Computed values

According to HLE16, NaAlAsH (P63mc, #186) (at 6 GPa) has a mean high-frequency relative permittivity of 5.435, a long-wavelength index of refraction (isotropic average) of 2.331 and a birefringence Δn (ne − no) of -0.473. At the DFT-r2SCAN level, Cu2Ga2STe3 (C2, #5) (remark: doubtful) shows a mean high-frequency relative permittivity of 10.79 and a long-wavelength index of refraction (isotropic average) of 3.285. At the DFT-r2SCAN level, CsRb2KH4 (P4/mmm, #123) shows a mean high-frequency relative permittivity of 2.687, a long-wavelength index of refraction (isotropic average) of 1.639 and a birefringence Δn (ne − no) of 0.004. At the DFT-r2SCAN level, LaBiO2Se (I4mm, #107) (remark: doubtful: two programs disagree under PBEsol) shows a mean high-frequency relative permittivity of 7.629 and a long-wavelength index of refraction (isotropic average) of 2.762. According to DFT-r2SCAN, In3Y2SbTe6 (Cm) (remark: doubtful) has a mean high-frequency relative permittivity of 12.26 and a long-wavelength index of refraction (isotropic average) of 3.501. At the DFT-PBEsol level, SrPdBi2O6 (R3) (remark: doubtful) shows a mean high-frequency relative permittivity of 7.960 and a long-wavelength index of refraction (isotropic average) of 2.821. At the DFT-PBEsol level, In2GaP3 (Cmc21, #36) (remark: doubtful) shows a mean high-frequency relative permittivity of 10.82, a Tr(κL)/3 at room temperature of 31.49 W/(m·K), an orientation-averaged phonon thermal conductivity at room temperature for isotopically pure material of 32.09 W/(m·K) and a long-wavelength index of refraction (isotropic average) of 3.289. At the DFT-PBEsol level, AlInGaAsP2 (C2221, #20) (remark: doubtful) shows a mean high-frequency relative permittivity of 10.74 and a long-wavelength index of refraction (isotropic average) of 3.277. At the AK13 level, PtSnSeS2 (C2/m, #12) shows a mean high-frequency relative permittivity of 6.456 and a long-wavelength index of refraction (isotropic average) of 2.541. At the AM05 level, barium calcium tungstate (C2/m, #12) shows a mean high-frequency relative permittivity of 4.513 and a long-wavelength index of refraction (isotropic average) of 2.124. According to DFT-PBEsol, Mg2CdZn3O6 (P3m1, #156) (+1.6% biaxial strain in the (10-10) plane, other dimensions held) (remark: doubtful) has a mean high-frequency relative permittivity of 4.946 and a long-wavelength index of refraction (isotropic average) of 2.224. According to r2SCAN+D3(BJ)-ATM, MgZnTe2 (Pmc21, #26) has a mean high-frequency relative permittivity of 6.168 and a long-wavelength index of refraction (isotropic average) of 2.483.